Crystal & Symmetry & Functional & Theoretical band gap [eV] \\
\hline
FePt2Hg & P4/mmm & DFT-PBE & 0.00 \\